DFT results

1. YRhZn (P31m), neutral Y-on-Zn antisite, 27-atom cell: r2SCAN+SOC density of states within about 0.4 eV of the Fermi energy 0.519 states/eV per atom